| Crystal | Space group | System | Method | Remark | Fermi contact hyperfine parameter a of ¹¹⁵In [MHz] | b(¹¹⁵In) (A∥ = a + 2b) [MHz] |
|---|---|---|---|---|---|---|
| bixbyite In2O3 | Ia-3 | Y on In's site, charge +1, spin 1/2, on the In site with 6 O at a mean 2.19 Å, about C2 symmetry, nucleus: In with 6 O at 2.15 to 2.18 Å, 2.15 Å from the atom with the most spin | DD-PBE0 on HSE06 geometries | the isotropic part lacks core polarization | -244 | -7.35 |